Calculated properties

formula, symmetry, method, result
Rb2W3O9(TeO3), "P31c, no. 159", r²SCAN with spin–orbit coupling, spin splitting of the valence band 0.00 meV; SOC-induced conduction-band spin splitting 7 meV; SOC-induced spin-splitting parameter α (conduction band) 0.18 eV Å
Gd(OH)S, "P21/m, no. 11", r2SCAN meta-GGA, average spin moment m_s per Gd site including the moments it induces 7 μ_B
C13H13CuKN2O3S, "P-1, no. 2", r²SCAN+rVV10, C44 6.3 GPa; C55 9.1 GPa; C66 4.1 GPa; C14 0.9 GPa; C15 -5.0 GPa; C16 -2.1 GPa
thallium indium plutonium chloride TlIn2PuCl6, "P21/c, no. 14", r²SCAN+U, volume 32.6 Å^3/atom